DFT results

SrAsNO2 in P4/mmm | GGA-PBEsol | density of states within about 0.4 eV of the Fermi level 0.249 states/eV per atom